First-principles data

Calculations on MgHfZn11 in C2/m with r²SCAN yield a NN Zn–Zn separation of 2.51 angstrom, a shortest Mg–Zn distance of 2.59 angstrom and a shortest Hf–Zn distance of 3.03 angstrom. With r2SCAN+U+rVV10, we obtain for K2Mo2O5(C2O4)2·2H2O in P21/c a shortest H–O distance of 0.98 angstrom, a shortest C–O distance of 1.22 angstrom, a shortest Mo–O distance of 1.70 angstrom and a shortest K–O distance of 2.68 angstrom. With r²SCAN, we obtain for Hf2V3Pt in R-3m a NN V–V separation of 2.54 angstrom, a shortest V–Pt distance of 2.63 angstrom and a shortest Hf–Pt distance of 2.98 angstrom. Calculations on Sc2PaIO8 in Cmmm with r²SCAN yield a shortest I–O distance of 2.07 angstrom, a shortest Pa–O distance of 2.10 angstrom and a shortest Sc–O distance of 2.11 angstrom.